First-principles data

Calculations on PtCdNa2O4 (space group P2/m) with r2SCAN shifted to the HSE06 gap yield a computed excess of the optical onset over the energy gap of 0.91 eV, a direct-transition absorption onset at α = 10 × 10⁴ cm⁻¹ of 4.38 eV, a coefficient of direct absorption for 589 nm light of 0.00 per μm and an ideal solar cell efficiency for a 0.5 μm thick absorber with direct absorption only of 2.7 %.

With r2SCAN meta-GGA, we obtain for GaZnCo (space group Pmmm) a cell volume per atom of 15 A^3/atom.

With r2SCAN meta-GGA, we obtain for ZrO2 (space group Pnma) an n-type DOS effective mass of 4.3 m_0, an effective conduction band density of states (300 K) of 2.2e+20 cm⁻³, an energy difference between the first and second conduction bands of 0.00 eV, an effective mass of holes of 2.6 m_0, a DOS effective mass m*_DOS (holes) of 2.3 m_0 and an effective valence band density of states (300 K) of 8.9e+19 cm⁻³.

With r2SCAN meta-GGA, we obtain for Nb2SnO6 (space group C2/c) a conduction-band effective mass of 2.40 m_0.

Calculations on CHAgO2 (space group Pccn) with r2SCAN+SOC yield an energy separation of the spin-split valence bands of 0.00 meV, a valence-band spin-splitting coefficient α of 0.00 eV Å, a spin-splitting energy ΔE (CB) of 0.00 meV and a conduction-band spin-splitting coefficient α of 0.00 eV Å.

Calculations on HfFeBi2O6 (space group P21/c) with r2SCAN+U yield an n-type DOS effective mass of 2.5 m_0, an effective conduction band density of states (300 K) of 9.8e+19 cm⁻³, an energy separation to the next conduction band of the same spin of 0.00 eV, a DOS effective mass m*_DOS (holes) of 24 m_0, an effective valence band density of states (300 K) of 2.9e+21 cm⁻³ and a separation of the two highest valence bands in the VBM spin channel of 0.00 eV.

With r2SCAN+rVV10, we obtain for CdSr2Br6 (space group P-3) an energy above the convex hull of 38 meV atom⁻¹, a cohesive energy of 3.49 eV atom⁻¹ and a volumetric mass density of 4.94 g/cm³.

With r2SCAN meta-GGA, we obtain for SnRhBaGe2 (space group I4mm) a 11 component of the elastic stiffness tensor in Voigt notation of 134 GPa, a 12 component of the elastic stiffness tensor in Voigt notation of 52.1 GPa, a 13 component of the elastic stiffness tensor in Voigt notation of 53.2 GPa, a 33 component of the elastic stiffness tensor in Voigt notation of 134 GPa, a 44 component of the elastic stiffness tensor in Voigt notation of 38.1 GPa and a 66 component of the elastic stiffness tensor in Voigt notation of 37.7 GPa.

With r2SCAN meta-GGA, we obtain for Os7Lu4Ge6 (space group Im-3m) a magnitude of e²qQ/h at the Ge site of 5.93 MHz and a highest ν_NQR(Ge) of 0.989 MHz.

With r2SCAN+rVV10, we obtain for BaAsH (space group P21/m) a barium electric field gradient (Vzz) of -0.75 ×10²¹ V/m², a quadrupole asymmetry parameter for barium of 0.29, a magnitude of e²qQ/h at the Ba site of 4.29 MHz, a highest ν_NQR(Ba) of 2.18 MHz, an arsenic electric field gradient (Vzz) of 27.9 ×10²¹ V/m² and a quadrupole asymmetry parameter for arsenic of 0.00.

Calculations on Ga4PbSrO8 (space group Imm2) with r2SCAN meta-GGA yield an effective mass of electrons along the crystallographic b axis of 0.81 m_0, an electron effective mass along [001] of 1.1 m_0 and an electron effective mass along a of 1.6 m_0.

With r2SCAN+rVV10, we obtain for BaRhS2 (space group Cmcm) a Fermi-level density of states of 0.46 per eV per atom.

With r2SCAN meta-GGA, we obtain for Zn2Sc (space group Imma) an average Bader volume of Sc of 12.0 Å³ and an average Bader volume of Zn of 19.7 Å³.

With r2SCAN+U, we obtain for BaHoCo4O7 (space group Cmc21) a maximum atomic-sphere spin moment excluding 4f moments of 2.77 Bohr magnetons and a stabilization energy of the best altermagnetic state over the best competing magnetic state of -11 meV per magnetic atom.

With r2SCAN meta-GGA, we obtain for Ni2ScYB2C2 (space group P4mm) an yttrium 4d occupation number per atom of 2.0, a scandium 3d occupation number per atom of 1.6, a scandium 3d band centre (filled states only, Fermi level at zero) of -2.73 eV, a nickel 3d occupation number per atom of 8.8, a nickel 3d band centre (filled states only, Fermi level at zero) of -2.44 eV and a boron 2p occupation number per atom of 2.6.

With r2SCAN meta-GGA, we obtain for ordered Ba0.2Sr0.4Ca0.4F2 (space group I4/mmm) a rate of change of the band gap with pressure of 30.8 meV/GPa, a computed volume deformation potential of the band gap aV of -2.33 eV and a bulk modulus of 75.7 GPa.